First-principles data

rev-vdW-DF2 run on cubic barium zirconium oxide (Pm-3m), Hf_Ba, 1 in 8 (remark: doubtful: the moment doesn't fit the electron count, so bands are partly filled on this k-mesh) finished: total spin moment m_s of the cell = 1.046 μB, max. atomic spin moment m_s = 0.457 μB
mBEEF run on rhombohedral indium gallium zinc oxide (R3m), Au_Zn, 1 in 4 finished: total spin moment m_s of the cell = 1 μB, max. atomic spin moment m_s = 0.481 μB
TM run on trigonal LiSrCuF6 (P312), V_F⁰, 27-atom cell finished: total spin moment m_s of the cell = 5.001 μB, max. atomic spin moment m_s = 1.145 μB
r2SCAN meta-GGA run on cubic LiNbFeSn (F-43m), Co_Fe, 1 in 8 (remark: doubtful) finished: total spin moment m_s of the cell = 0.121 μB, max. atomic spin moment m_s = 1.538 μB
r2SCAN meta-GGA run on TaRhCuGa (F-43m), neutral Ga-on-Cu antisite, 32-atom cell (remark: doubtful) finished: total spin moment m_s of the cell = 0.444 μB, max. atomic spin moment m_s = 0.062 μB
HSE06 hybrid DFT run on rhombohedral SrNi4O8 (R-3m), Co_Ni (site 1 of 2), 25% Co finished: total spin moment m_s of the cell = 1 μB, max. atomic spin moment m_s = 0.569 μB
GAM run on Sr2MnWO6 (P21/c), neutral O vacancy (site 1 of 3), 40-atom cell (remark: not the ground state) finished: total spin moment m_s of the cell = 18 μB, max. atomic spin moment m_s = 4.456 μB
r2SCAN meta-GGA run on NaRuF6 (R-3), Rh substituting for Ru, 1 in 4 (remark: doubtful: it relaxed to a cell whose proportions differ from the given one's by over 8%) finished: total spin moment m_s of the cell = 11 μB, max. atomic spin moment m_s = 2.189 μB
DFT (PBEsol) run on Sr3ZnPtO6 (R-3c, #167), boron replacing zinc, substitution level 1/4 finished: total spin moment m_s of the cell = 1 μB, max. atomic spin moment m_s = 0.229 μB
DFT (PBEsol) run on NbVO5 (Pnma), Ru substituting for Nb, 1 in 4 (remark: doubtful: the moment doesn't fit the electron count, so bands are partly filled on this k-mesh) finished: total spin moment m_s of the cell = 2.5 μB, max. atomic spin moment m_s = 1.155 μB
r2SCAN+rVV10 run on ilmenite-type zinc tin trioxide (R-3), Sc_Sn, 25% Sc finished: total spin moment m_s of the cell = 1 μB, max. atomic spin moment m_s = 0.111 μB
DFT (PBEsol) run on Cs3MoO3F3 (R3), P substituting for O, 1 in 9 finished: total spin moment m_s of the cell = 1 μB, max. atomic spin moment m_s = 0.461 μB
r2SCAN meta-GGA run on rhombohedral MgSnC2O6 (R-3), Al_C, 1 in 14 finished: total spin moment m_s of the cell = 1 μB, max. atomic spin moment m_s = 0.065 μB
r2SCAN+rVV10 run on monoclinic SnI2O6F2 (P2_1), V_F⁰ (site 2 of 2), 44-atom cell finished: total spin moment m_s of the cell = 1 μB, max. atomic spin moment m_s = 0.132 μB
DFT (PBEsol) run on SrV2P4O14 (P-1), N substituting for O (site 5 of 7), 1 in 28 finished: total spin moment m_s of the cell = 7 μB, max. atomic spin moment m_s = 1.598 μB
DFT (PBEsol) run on monoclinic Rb2ThPbS4 (P2/m), Br_S (next to 1 Pb, 3 Rb and 2 Th), 12.5% Br (remark: doubtful) finished: total spin moment m_s of the cell = 0.250 μB, max. atomic spin moment m_s = 0.040 μB